Task: estimate the r2SCAN shifted to the HSE06 gap result for CeHTe (space group P6_3/mmc, #194).
Answer: long-wavelength index of refraction 2.64, electronic dielectric constant 6.96, optical constant n at 589 nm 2.81, birefringence Δn at long wavelengths 0.065, birefringence (λ = 589 nm) 0.068 and direct absorption onset at α = 1 μm⁻¹ 2.62 eV